Calculated properties

With r²SCAN, we obtain for Ga2Sc (space group #74) a density ρ of 5.77 g cm⁻³, an E_hull (compound itself excluded from the hull) of -17 meV atom⁻¹, a cohesive energy (E_coh) of 3.86 eV/atom and an electronic density of states at the Fermi level N(E_F) of 0.51 per eV per atom.
With r²SCAN, we obtain for OsGe2 (space group #12) a cell volume per atom of 15.7 Å³/atom.
With r2SCAN+rVV10, we obtain for Ge8Te7S (space group #160) a direction-averaged CLTE at 300 K (full QHA with r2SCAN) of 15.5 ppm/°C and an absolute ratio of negative- to positive-Grüneisen mode contributions to thermal expansion at 300 K, calculated with r²SCAN of 2 %.
Calculations on Ta2TmB6 (space group #191) with r²SCAN yield a cell volume per atom of 9.7 Å³/atom.
With r²SCAN, we obtain for the (001) face of ZnHg3Te4 (space group #121) an E_vac − E_VBM of 5.27 eV.
With r2SCAN0, we obtain for Zn(IO3)2·H2O (space group #14) (remark: without LO-TO splitting) a maximum zone-center phonon frequency (no LO-TO splitting) of 3754 cm⁻¹.
Calculations on the (131) face of MgHo2 (space group #63) with r2SCAN+rVV10 yield an E_vac − E_F of 3.50 eV.
With r2SCAN+U with the gap of HSE06, with independent particles, we obtain for MoO5P (space group #9) an extinction coefficient k of the film at 365 nm of 0.05 and an index of refraction of the film at 365 nm of 2.26.